First-principles data

We ran r2SCAN on AsMg2Sb3 in Cm, monoclinic and found that its mean bond length at the Sb site for 7-fold coordination is 3.121 Å and its mean bond length at the As site for 7-fold coordination is 3.058 Å.